Computed values

r2SCAN on HSE06 geometries run on zinc-blende GaAs, complex formed by a N-on-As substitution and an O-on-As substitution (NAs–OAs), charge 0, spin 1/2, about Cs symmetry, nucleus: N with 4 Ga at 2.03 to 2.07 Å, part of the defect, 2.07 Å from the atom with the most spin (remark: this charge is never the stable one) finished: quadrupole coupling eQVzz/h of ¹⁴N = -0.35 MHz, net spin on the atom (in its Voronoi cell) = 0.087 electrons
r2SCAN on HSE06 geometries run on wurtzite GaN, complex formed by a Mg-on-Ga substitution and a Mn-on-Ga substitution (MgGa–MnGa), charge -1, spin 2, about Cs symmetry, nucleus: N with 1 Mn at 1.89 Å, 2 Ga at 1.92 Å and 1 Mg at 2.09 Å, 1.89 Å from the atom with the most spin finished: quadrupole coupling eQVzz/h of ¹⁴N = -1.53 MHz, net spin on the atom (in its Voronoi cell) = -0.037 electrons
PBEsol on HSE06 geometries run on 2H-AlN, complex formed by a Ge-on-Al substitution and a Sc-on-Al substitution (GeAl–ScAl), charge 0, spin 1/2, about C1 symmetry, nucleus: N with 2 Al at 1.84 to 1.86 Å, 1 Ge at 1.89 Å and 1 Sc at 2.08 Å, 1.89 Å from the atom with the most spin (remark: this charge is never the stable one; the sign means little, as η is near 1) finished: quadrupole coupling eQVzz/h of ¹⁴N = 1.88 MHz
r2SCAN on HSE06 geometries run on beta-Si3N4, Rh-on-Si substitution (RhSi), charge -2, spin 3/2, about Cs symmetry, nucleus: N with 2 Si at 1.64 Å and 1 Rh at 2.04 Å, 2.04 Å from the atom with the most spin, mean of 2 alike finished: quadrupole coupling eQVzz/h of ¹⁴N = -1.40 MHz, net spin on the atom (in its Voronoi cell) = 0.146 electrons
r2SCAN on HSE06 geometries run on BN (F-43m, no. 216), Ni-on-B substitution (NiB), charge +1, spin 1, about Cs symmetry, nucleus: N with 3 B at 1.53 to 1.55 Å and 1 Ni at 1.77 Å, 1.77 Å from the atom with the most spin finished: quadrupole coupling eQVzz/h of ¹⁴N = 0.39 MHz, net spin on the atom (in its Voronoi cell) = 0.257 electrons